Calculated properties

crystal	symmetry	case	theory	remark	magnetic moment [μB per atom]
tetragonal Co1 Fe1 Sn4	I422	-	DFT-LDA	-	0.2
orthorhombic Fe5 Ir7	Cmmm	-	HSE06 hybrid DFT	not the ground state	1.6
orthorhombic O3 V1 Zn1	Cmcm	(010) facet, 5.1 Å film	HSE06 hybrid DFT	-	0.2
tetragonal Cu2 Ge2 U1	I4/mmm	(100) facet, 4.0 Å film	PBEsol+SOC	-	0.5
hexagonal Mn3 Si1 Ta2	P6_3/mmc	(10-10) facet, 4.2 Å film	HSE06 hybrid DFT	-	1.5
rhombohedral Na1 S2 Tm1	R-3m	(11-20) facet, 3.9 Å film	HSE06 hybrid DFT	-	0.5
tetragonal Gd2 In1 Pd2	P4/mbm	-	DFT (PBEsol)	-	2.8
MnFeHfSi2	I-4m2	-	r2SCAN meta-GGA	-	0.7
tetragonal Au1 Fe2 Zr3	P4/mmm	(101) facet, 5.9 Å film	HSE06 hybrid DFT	doubtful	0.3
rhombohedral Ni4 Zn1	R-3m	(10-11) facet, 6.5 Å film	DFT (PBEsol)	-	0.4
Ni5Cu	P4/mmm	(110) surface, 5.2 Å film	HSE06 hybrid DFT	doubtful: the cells may be in different spin or electronic states, so their differences needn't come from the stated change	0.7
cubic Ba2 Mn1 S6 U1	Fm-3m	-	r2SCANh	-	0.5
rhombohedral Co1 Cu1	R-3m	-	HSE06 hybrid DFT	doubtful: the cells may be in different spin or electronic states, so their differences needn't come from the stated change	0.9
monoclinic Pt3 S4 Se4 V1	Pm	-	rVV10	-	0.1
orthorhombic Co1 Fe5 Hf6	Immm	-	DFT (PBEsol)	-	0.1
tetragonal Ce1 Ge3 Ir1	I4mm	-	HISS	-	0.2
Heusler GdPd2In	-	(110) facet, 7.1 Å film	r2SCAN meta-GGA	-	1.8
Cs4RuO4	-	(010) film, about 13 Å thick (on the ordered crystal's own axes), with S for the outermost O	HSE06 hybrid DFT	doubtful: the cells may differ in a second way, such as a distortion that only some of them made, so their differences needn't come from the stated change	0.1
rhombohedral Cl6 Cu2 Mo1	R3	2D sheet, 2 layers	rVV10	-	0.2
PbMn2Cl6	P-31m	-	HSE06 hybrid DFT	-	1.1
Ni2Cu	C2/c	(001) surface, 4.0 Å film	DFT (PBEsol)	-	0.4
tetragonal Ru8 Sc2 Ta5 V1	I4/mmm	-	r2SCAN meta-GGA	-	0.2
cubic I6 K2 Mn1	Fm-3m	-	HSE06 hybrid DFT	-	0.3
rhombohedral F8 Mg1 Ni3	R-3m	-	vdW-DF	-	0.5
trigonal Co2 Ir1 Ti3	P-3m1	(10-10) facet, 11.0 Å film	r2SCAN meta-GGA	doubtful	0.2
monoclinic Ag1 Ba1 Cr1 Te3	P2_1/m	(001) facet, 9.5 Å film	HISS	-	0.5
trigonal Ni1 O6 Ru1 Sr1	P312	(11-20) facet, 5.0 Å film	LDA+SOC	-	0.4
tetragonal Fe4 Mn1 Ni5	P4/m	(110) facet, 3.9 Å film	DFT (PBEsol)	-	1.8
UPtAl	P-62m	(10-10) surface, 17.8 Å film	DFT (PBEsol)	-	0.7
tetragonal Ag1 S8 V4	I-4m2	(001) facet, 9.6 Å film	DFT (PBEsol)	-	0.2
SrRuAlO6	P312	(11-20) surface, 5.0 Å film	HSE06 hybrid DFT	-	0.1
Pd13Ni2	P-1	(100) surface, 9.3 Å film	r2SCAN meta-GGA	-	0.5